Computed values

barium sulfide Ba2S3 (I41md), +1.5% strain applied along the [001] axis by GLLB-SC -> harmonic mean of the directional hole effective masses 1.392 mₑ
ordered Ge0.125Si0.875 (Amm2), biaxial ε∥ = +0.5%, (100) plane by DFT-PBEsol -> longest center-to-vertex distance in the Si coordination polyhedron 2.405 Å
hafnium titanium molybdenum nitride HfTiMo2N4 (Pmm2) by DFT (r2SCAN) -> volume 10 Å^3/atom
rock-salt TlBr (Fm-3m), on the lattice of TlI by DFT (r2SCAN) -> electron effective mass 0.39 mₑ; vs measured: unstrained TlBr (cubic, Pm-3m): electron mass 0.5 m_e (polaron)
nickel cobalt boride NiCoB2 (P21/m) by SCAN -> calculated VBM–CBM gap 0.0 eV
Y3CF5 (P-62m) by RPBE -> calculated minimum direct band gap 1.397 eV
niobium chromium nitride NbCrN2 (Pmm2) by DFT-PBE -> mean density of states in a window of roughly ±0.2 eV centred on EF 0.485 states/eV per atom, average vF 2.561 10⁵ m/s
pre-perovskite PbTiO3 (I4/m) by DFT (r2SCAN) -> calculated VBM–CBM gap 2.6 eV
bütschliite K2CaC2O6, biaxial ε∥ = -1%, (10-10) plane by DFT-PBEsol -> out-of-plane strain normal to (10-10) 0.617 %
intermetallic NbAu2 (P6/mmm), external pressure of 3 GPa by rSCAN -> mean density of states in a window of roughly ±0.2 eV centred on EF 0.286 states/eV per atom
lead zirconium titanium oxide Pb2ZrTiO6 (P4mm) by DFT-PBEsol -> volume 14 Å^3/atom
intermetallic TaCu (R-3m) by MACE-MPA-0 (machine-learned potential) (remark: without LO-TO splitting) -> highest-frequency Γ mode without LO–TO splitting 170 cm⁻¹
cadmium titanium nitride CdTiN2 (R-3m), biaxial ε∥ = -0.8%, (0001) plane by DFT-PBEsol -> calculated VBM–CBM gap 0.8 eV
galena (PbS) (Fm-3m), at 2 GPa by DFT-PBE -> electron effective mass 0.14 mₑ; vs measured: PbS (halite, Fm-3m) at ambient pressure: electron mass 0.16 m_e (density-of-states)
MoO2Se (P4/mmm) by revPBE -> calculated VBM–CBM gap 0.0 eV
Cd3SeTe2 (P3m1), external pressure of 1.5 GPa by bond-order (force field) -> volume 31 Å^3/atom